amorphous InGaZnO4 (cooled at 3 K/ps), O atom (bonded to 2 In and 1 Ga; 2.44 Å from the defect) at an O vacancy holding two H (charge +2; as one H on metal and a hydroxyl; the missing O was bonded to 3 In and 1 Zn; nearest metals In at 2.1 Å, In at 2.1 Å, In at 2.6 Å, Zn at 2.7 Å and Ga at 3.2 Å) | HSE06 on r2SCAN geometries (remark: such values missed their lab check; a learned potential made the glass) | quadrupole coupling C_Q of ¹⁷O 5.62 MHz